Calculated properties

ScZnGa4 (Immm); DFT (r2SCAN); resistivity times mean free path along worst axis 14.4 ×10⁻¹⁶ Ω m²
La2MgZn4Al3 (P-4m2); DFT (r2SCAN); resistivity times mean free path along worst axis 25.0 ×10⁻¹⁶ Ω m²
AgTe₂Se₃ (Immm); r²SCAN+rVV10; resistivity times mean free path along worst axis 19.4 ×10⁻¹⁶ Ω m²
PdCuAu₂ (P4/mmm); DFT (r2SCAN); resistivity times mean free path along worst axis 11.5 ×10⁻¹⁶ Ω m²
VRh₅Zn₂ (I4/mmm); DFT (r2SCAN); resistivity times mean free path along worst axis 13.2 ×10⁻¹⁶ Ω m²
TaNbRhIr (I-4m2); DFT (r2SCAN); resistivity times mean free path along worst axis 10.4 ×10⁻¹⁶ Ω m²
Ti2V5W5 (P3m1); DFT (r2SCAN); resistivity times mean free path along worst axis 10.1 ×10⁻¹⁶ Ω m²; spin polarisation of current 26 %
Mn₂FeNiN (P4/mmm); DFT (r2SCAN); resistivity times mean free path along worst axis 17.5 ×10⁻¹⁶ Ω m²; spin polarisation of current 10 %
Ca5Mg2Al (Pbam); DFT (r2SCAN); resistivity times mean free path along worst axis 29.5 ×10⁻¹⁶ Ω m²
La₃MgIr₂ (Ibam); DFT (r2SCAN); resistivity times mean free path along worst axis 38.6 ×10⁻¹⁶ Ω m²
Sc₄PTe₂S (P2/m); DFT (r2SCAN); resistivity times mean free path along worst axis 54.5 ×10⁻¹⁶ Ω m²
Ti₆Ir₅Pt (C2/m); DFT (r2SCAN); resistivity times mean free path along worst axis 23.3 ×10⁻¹⁶ Ω m²
Ni₂BiAs (Pbcm); DFT (r2SCAN); resistivity times mean free path along worst axis 12.2 ×10⁻¹⁶ Ω m²
Sc₂Ni₂Ga (Cmmm); DFT (r2SCAN); resistivity times mean free path along worst axis 25.8 ×10⁻¹⁶ Ω m²
Ag₂NbVS₄ (P6̄m2); DFT (r2SCAN); resistivity times mean free path along worst axis 297 ×10⁻¹⁶ Ω m²
FePt₂Au (R3̄m); DFT (r2SCAN); resistivity times mean free path along worst axis 22.3 ×10⁻¹⁶ Ω m²
L10 CrPt; DFT (r2SCAN); resistivity times mean free path along worst axis 10.8 ×10⁻¹⁶ Ω m²
Y2Rh2Zn3 (C2/m); DFT (r2SCAN); resistivity times mean free path along worst axis 20.1 ×10⁻¹⁶ Ω m²
CaCu₂Zn₂ (I4/mmm); DFT (r2SCAN); resistivity times mean free path along worst axis 17.6 ×10⁻¹⁶ Ω m²
Y₃HfFe₈ (R3m); DFT (r2SCAN); resistivity times mean free path along worst axis 24.5 ×10⁻¹⁶ Ω m²; spin polarisation of current 63 %
Cu2AuSnSe4 (I-42m); DFT (r2SCAN); resistivity times mean free path along worst axis 25.0 ×10⁻¹⁶ Ω m²
SrAg₆Ga₂ (P4/mmm); DFT (r2SCAN); resistivity times mean free path along worst axis 18.2 ×10⁻¹⁶ Ω m²
YPtB4 (I4/mmm); DFT (r2SCAN); resistivity times mean free path along worst axis 34.7 ×10⁻¹⁶ Ω m²
NiPt₂Ag (R3m); DFT (r2SCAN); resistivity times mean free path along worst axis 12.4 ×10⁻¹⁶ Ω m²; spin polarisation of current 13 %